First-principles data

| Crystal | Symmetry | System | Method | Remark | Result |
|---|---|---|---|---|---|
| RbMnVCl6 | No. 149 | - | SevenNet-l3i5 (machine-learned potential) | - | volume per atom 29.6 Å^3/atom |
| ordered PdGe0.5Si0.5(110) | No. 99 | 4.8 Å slab | r2SCAN+rVV10 | - | WF 4.79 eV |
| scheelite-type CsTcO4 | I41/a | - | hybrid DFT (HSE06) | - | formation enthalpy -1.75 eV atom⁻¹ |
| YRu2Ga2B | No. 123 | gold substituting for ruthenium (AuRu), substitution level 1/8 | WC | doubtful: it includes the strain energy of another functional's geometry | energy of substitution 1.69 eV |